Computed values

Q: What does PW91 give for rock-salt scandium nitride (uniaxial strain ∥ [110]: +1.6%)?
A: The DOS within ~0.2 eV of E_F is 0.019 states/eV per atom, the strain-induced change in total energy is 3.189 meV/atom and the longitudinal stress in uniaxial tension (+) or compression (−) is 5.760 GPa.